Q: What does DFT (r2SCAN) give for RuAl (CsCl prototype), Σ3 (112)[1-10] symmetric tilt grain boundary, S on Ru site (one Ru atom replaced by solute per 0.87 nm² of GB, 1.3 Å from the boundary plane) (remark: not checked against measurements; the host has moments that may be an artifact)?
A: The segregation energy from a substitutional site in bulk RuAl (negative if bound) is -0.97 eV.